Q: What does r²SCAN give for Ag<sub>2</sub>Zn (C2/m, monoclinic)?
A: The C11 is 152 GPa, the C12 is 81.4 GPa, the C13 is 80.0 GPa, the C22 is 141 GPa, the C23 is 94.2 GPa and the C33 is 131 GPa.

Task: estimate the r2SCAN with spin–orbit coupling result for FrCdP (P4/nmm, tetragonal).
Answer: energy separation of the spin-split valence bands 0.00 meV, spin-splitting coefficient α<sub>VB</sub> 0.00 eV Å, spin-splitting energy ΔE (CB) 0.00 meV and spin-splitting coefficient α<sub>CB</sub> 0.00 eV Å

Q: What does r²SCAN give for ScAgAl2 (Pnma)?
A: The shortest Ag–Al distance is 2.58 Å, the nearest-neighbour spacing d(Al–Al) is 2.65 Å and the shortest Sc–Al distance is 2.91 Å.

Q: What does r²SCAN give for Zr<sub>4</sub>Al (I4/m, tetragonal) (remark: metallic, and in good metals electrons carry most of the heat)?
A: The K/μ is 2.32, the longitudinal sound velocity is 5.02 km/s, the shear-wave speed c<sub>s</sub> is 2.62 km/s, the v<sub>m</sub> is 2.93 km/s, the Debye temperature is 313 K and the minimum lattice thermal conductivity is 0.73 W m⁻¹ K⁻¹.